{"formula": "BiZnVO5", "sg": "P2_1/c", "xc": "HSE", "calculated band gap [eV]": 4.2}